Simulation summary

* Li2AuIn (space group F-43m, No. 216), DFT-r2SCAN optimised crystal structure: HSE ballistic conductance per unit area across the (001) plane 0.779 ×10¹⁵ S/m², ballistic conductance per unit area across the (110) plane 0.756 ×10¹⁵ S/m², ballistic conductance per unit area across the (111) plane 0.775 ×10¹⁵ S/m²
* CuAu3 (space group Pm-3m, No. 221): RPBE (remark: not checked against measurements) ballistic conductance per unit area across the (001) plane 0.708 ×10¹⁵ S/m², ballistic conductance per unit area across the (110) plane 0.747 ×10¹⁵ S/m², ballistic conductance per unit area across the (111) plane 0.727 ×10¹⁵ S/m², average Sharvin conductance per unit area over all plane orientations 0.728 ×10¹⁵ S/m²
* buckhornite (Pb2BiAuTe2S3), r2SCAN-optimized geometry with lattice parameters a < c < b: LAK (remark: without dispersion, so weakly bound layers or chains may lie too far apart) ballistic conductance per unit area across the (001) plane 0.00409 ×10¹⁵ S/m², ballistic conductance per unit area across the (100) plane 0.105 ×10¹⁵ S/m², ballistic conductance per unit area across the (010) plane 0.0862 ×10¹⁵ S/m², ballistic conductance per unit area across the (110) plane 0.109 ×10¹⁵ S/m², ballistic conductance per unit area across the (101) plane 0.0966 ×10¹⁵ S/m², ballistic conductance per unit area across the (011) plane 0.0526 ×10¹⁵ S/m²
* NaTl-type LiCd (space group Fd-3m, No. 227), DFT-r2SCAN optimised crystal structure: HSE ballistic conductance per unit area across the (001) plane 0.752 ×10¹⁵ S/m², ballistic conductance per unit area across the (110) plane 0.730 ×10¹⁵ S/m², ballistic conductance per unit area across the (111) plane 0.756 ×10¹⁵ S/m²
* Lu5Au2Te2 (space group Cmce), r2SCAN structure, axes b < c < a: r²SCAN+SOC (remark: without dispersion, so weakly bound layers or chains may lie too far apart) ballistic conductance per unit area across the (001) plane 0.193 ×10¹⁵ S/m², ballistic conductance per unit area across the (100) plane 0.108 ×10¹⁵ S/m², ballistic conductance per unit area across the (010) plane 0.156 ×10¹⁵ S/m², ballistic conductance per unit area across the (110) plane 0.150 ×10¹⁵ S/m², ballistic conductance per unit area across the (101) plane 0.181 ×10¹⁵ S/m², ballistic conductance per unit area across the (011) plane 0.174 ×10¹⁵ S/m²
* Ba3Rh4Ge16 (space group I4/mmm, No. 139), DFT-r2SCAN optimised crystal structure: r²SCAN+SOC ballistic conductance per unit area across the (001) plane 0.229 ×10¹⁵ S/m², ballistic conductance per unit area across the (100) plane 0.355 ×10¹⁵ S/m², ballistic conductance per unit area across the (110) plane 0.348 ×10¹⁵ S/m², ballistic conductance per unit area across the (101) plane 0.347 ×10¹⁵ S/m², ballistic conductance per unit area across the (111) plane 0.345 ×10¹⁵ S/m²
* ZrIrSn (space group P-62c, No. 190), DFT-r2SCAN optimised crystal structure: LAK ballistic conductance per unit area across the (0001) plane 0.304 ×10¹⁵ S/m², ballistic conductance per unit area across the (10-10) plane 0.127 ×10¹⁵ S/m², ballistic conductance per unit area across the (11-20) plane 0.128 ×10¹⁵ S/m², ballistic conductance per unit area across the (10-11) plane 0.211 ×10¹⁵ S/m²
* KB6 (space group Pm-3m), r2SCAN structure: HSE ballistic conductance per unit area across the (001) plane 0.408 ×10¹⁵ S/m², ballistic conductance per unit area across the (110) plane 0.431 ×10¹⁵ S/m², ballistic conductance per unit area across the (111) plane 0.420 ×10¹⁵ S/m²
* CaNi2P2 (space group I4/mmm, No. 139), DFT-r2SCAN optimised crystal structure: r²SCAN ballistic conductance per unit area across the (001) plane 0.666 ×10¹⁵ S/m², ballistic conductance per unit area across the (100) plane 0.573 ×10¹⁵ S/m², ballistic conductance per unit area across the (110) plane 0.570 ×10¹⁵ S/m², ballistic conductance per unit area across the (101) plane 0.593 ×10¹⁵ S/m², ballistic conductance per unit area across the (111) plane 0.575 ×10¹⁵ S/m²
* MnP-type WP (space group Pnma, No. 62), after r2SCAN structural relaxation, unit cell with b < a < c: GGA-PBEsol ballistic conductance per unit area across the (111) plane 0.472 ×10¹⁵ S/m²
* MgNiGe (space group Pnma), r2SCAN structure, axes b < a < c: LAK ballistic conductance per unit area across the (111) plane 0.579 ×10¹⁵ S/m²
* LaB6 (space group Pm-3m, No. 221), DFT-r2SCAN optimised crystal structure: r²SCAN ballistic conductance per unit area across the (001) plane 0.474 ×10¹⁵ S/m², ballistic conductance per unit area across the (110) plane 0.440 ×10¹⁵ S/m², ballistic conductance per unit area across the (111) plane 0.450 ×10¹⁵ S/m²
* Nb7B6C3 (space group Cmmm), r2SCAN structure, axes a < c < b: LAK ballistic conductance per unit area across the (001) plane 0.337 ×10¹⁵ S/m², ballistic conductance per unit area across the (100) plane 0.348 ×10¹⁵ S/m², ballistic conductance per unit area across the (010) plane 0.172 ×10¹⁵ S/m², ballistic conductance per unit area across the (110) plane 0.347 ×10¹⁵ S/m², ballistic conductance per unit area across the (101) plane 0.335 ×10¹⁵ S/m², ballistic conductance per unit area across the (011) plane 0.336 ×10¹⁵ S/m²
* orthorhombic ScRuSi, after r2SCAN structural relaxation, unit cell with b < a < c: HSE ballistic conductance per unit area across the (111) plane 0.590 ×10¹⁵ S/m²
* YWC2 (space group Pnma, No. 62), after r2SCAN structural relaxation, unit cell with b < a < c: LAK ballistic conductance per unit area across the (001) plane 0.356 ×10¹⁵ S/m², ballistic conductance per unit area across the (100) plane 0.244 ×10¹⁵ S/m², ballistic conductance per unit area across the (010) plane 0.403 ×10¹⁵ S/m², ballistic conductance per unit area across the (110) plane 0.372 ×10¹⁵ S/m², ballistic conductance per unit area across the (101) plane 0.286 ×10¹⁵ S/m², ballistic conductance per unit area across the (011) plane 0.396 ×10¹⁵ S/m²
* SrAg2Si2 (space group I4/mmm, No. 139), DFT-r2SCAN optimised crystal structure: r²SCAN ballistic conductance per unit area across the (001) plane 0.540 ×10¹⁵ S/m², ballistic conductance per unit area across the (100) plane 0.453 ×10¹⁵ S/m², ballistic conductance per unit area across the (110) plane 0.451 ×10¹⁵ S/m², ballistic conductance per unit area across the (101) plane 0.468 ×10¹⁵ S/m², ballistic conductance per unit area across the (111) plane 0.456 ×10¹⁵ S/m²